r²SCAN run on low-density a-InGaZnO₄ model with ρ = 5.53 g·cm⁻³, Zn atom (bonded to 5 O; to 6 O without the defect; 2.47 Å from the defect) at an O vacancy (charge +2; the missing O was bonded to 1 In, 1 Ga and 2 Zn; nearest metals Ga at 2.4 Å, In at 2.5 Å, Zn at 2.5 Å, Zn at 2.8 Å and Ga at 3.2 Å) (remark: not checked against measurements; a learned potential made the glass; without the cell's charged background, about 0.2 eV higher per unit of positive charge; with the core hole its sign may differ) finished: initial-state Zn 1s binding energy relative to the average for zinc in the defect-free film = -0.15 eV, defect-induced initial-state shift in the Zn 1s binding energy of the same atom = 0.57 eV